First-principles data

Ti4La4BaO15 [P3c1] by r2SCAN → modulus of elasticity in shear 75 GPa, Young modulus 193 GPa
Mg3PtAl3Ge2 [P-62m] by r2SCAN → cell volume per atom 17.5 Å³/atom
delta′-strontium metasilicate, (001)-oriented surface by r2SCAN+rVV10 → ionization potential (semilocal DFT) 6.74 eV, semilocal EA 1.27 eV
CoTa3 [Pm-3n], (100)-oriented surface by r2SCAN → surface energy 2.95 J/m²
cubic BAs [F-43m] by r2SCAN+rVV10 → bulk modulus 143 GPa [experiment: bulk modulus = 148 GPa (cubic)]
SnAl4Cu15 [P4/m] by r2SCAN → modulus of elasticity in shear 49 GPa, Young modulus 132 GPa
AgPtPS2 [Cmc21], (130) surface by r2SCAN → surface energy 0.75 J/m²
Ru2ThB2 [Fddd] by PBEsol → cell volume per atom 14.6 Å³/atom
MgCa3Te4 [P4/mmm] by HSE06 → calculated band-gap energy 2.09 eV
Cu2Pt5Y3 [P4/mbm] by r2SCAN → E_form -0.98 eV per atom
ZnHfN2 [Pna21], (110) surface by r2SCAN → ionization potential 4.54 eV
cubic antiperovskite SnCa3O by r2SCAN+rVV10 → modulus of elasticity in shear 53 GPa, Young modulus 124 GPa
Hf5Si3N [P63/mcm] by r2SCAN → E_form -1.11 eV per atom
AuSr2Sb [Fm-3m] by derived from a search for surface states (r2SCAN) → semilocal Eg(surface)/Eg(bulk) 93 %
Nd2S3 [Pnma], (100) surface by r2SCAN+rVV10 (remark: 4f levels left out) → semilocal EA 5.29 eV, ionization potential (semilocal DFT) 6.21 eV
MoCu7Lu24O48 [P1] by r2SCAN+U → cell volume per atom 12.3 Å³/atom